First-principles data

Compound, Symmetry, System, Theory, Result, experiment
ThCr2Si2-type Ru2BaAs2, I4/mmm, -, r²SCAN, lowest zone-center optical phonon frequency (negative if imaginary) 76.23 cm^-1, -
HfTiSiGe, Pmm2, at 2 GPa, SCAN, density of states within about 0.2 eV of the Fermi energy 0.461 states/eV per atom, -
Zn3HgTe4, R3m, -, Stillinger-Weber (force field), average volume per atom 29.6 Å³ per atom, -
AlN, -, "sheet, -0.8% biaxial strain in its plane", HSE06, computed E_gap 4.07 eV, -
WNbSe4, -, sheet, PBEsol, "mean nearest-neighbour (NN) spacing 2.536 angstrom; distance between the outermost atomic planes 3.399 angstrom; lattice constant a 3.353 angstrom; unit-cell parameter b 5.803 angstrom; ⟨d_NN⟩ (Se site, 3-fold coordination) 2.554 angstrom", -
tetragonal RuWN, P4/nmm, [100] axis strained uniaxially by +1.2%, r²SCAN, average volume per atom 11.6 Å³ per atom, -
orthorhombic HfGeSi2O8, Pmmm, -, SevenNet-0 (machine-learned potential), average volume per atom 9.7 Å³ per atom, -
monoclinic InSc4LaN6, C2/m, -, PBEsol, m_h* (harmonic average over directions) 0.505 m_0, -
HfTiO4, P-4m2, on the lattice of HfZrO4, HSEsol, computed E_gap 3.46 eV, "HfTiO4 (orthorhombic, Pbcn): optical gap 3.42 eV (film, annealed, indirect allowed transition, XPS Hf:Ti 0.38:0.62, optical absorption)"
InGaN2, P-4m2, -, PBEsol, average volume per atom 13.3 Å³ per atom, -
rhombohedral Ag2Ge2O3, R-3m, -, PBEsol, lowest zone-center optical phonon frequency (negative if imaginary) -119.1 cm^-1, -
Pt4Ga7Al, Amm2, -, PET-OMat-S (machine-learned potential), lowest zone-center optical phonon frequency (negative if imaginary) 50.10 cm^-1, -